According to r²SCAN, ZnRh2NiC (P4/mmm, no. 123) has an energy of formation of -0.14 eV per atom.

At the GGA-PBEsol level, ordered Hg0.4Zn0.6Se (R3m, no. 160) shows an energy of formation of -0.46 eV per atom.

According to r²SCAN, Mg2Rh4ZnSi (P4/mmm, no. 123) has an energy of formation of -0.69 eV per atom.

According to r²SCAN, Cd2SiTe4 (I-42m, no. 121) has an energy of formation of -0.36 eV per atom.

At the LDA level, FeRuRhGe (F-43m, no. 216) shows an energy of formation of -0.17 eV per atom.

At the TM level, Al4BAs5 (R3m, no. 160) (remark: doubtful: it includes the strain energy of another functional's geometry) shows an energy of formation of -0.19 eV per atom.

At the LDA level, beta-BaZrP2O8 shows an energy of formation of -3.14 eV per atom.

According to r²SCAN+SOC, Cu3NbSe3Te (R3m) (remark: doubtful: it includes the strain energy of another functional's geometry) has an energy of formation of -0.54 eV per atom.

At the GAM level, Pd2CuAl (I4/mmm) shows an energy of formation of -0.58 eV per atom.

At the LAK level, SrGa3Si (I4mm, no. 107) shows an energy of formation of -0.30 eV per atom.

At the GGA-PBEsol level, Sr2MgAl2In (Cm) shows an energy of formation of -0.27 eV per atom.

At the PET-OMAD-S (machine-learned potential) level, B4P2AsSb (P-4m2, no. 115) shows an energy of formation of -0.06 eV per atom.

At the optB88-vdW level, Zr4HfRu (P4/mmm, no. 123) shows an energy of formation of -0.21 eV per atom.

According to vdW-DF-cx, VCuPd2 (I-4m2) (remark: doubtful: it includes the strain energy of another functional's geometry) has an energy of formation of -0.16 eV per atom.

At the LDA level, PbSn5Se6 (C2/m, no. 12) (remark: doubtful: it includes the strain energy of another functional's geometry) shows an energy of formation of -0.45 eV per atom.

At the SevenNet-l3i5 (machine-learned potential) level, ZrTiPbS2 (Cmcm, no. 63) shows an energy of formation of -0.82 eV per atom.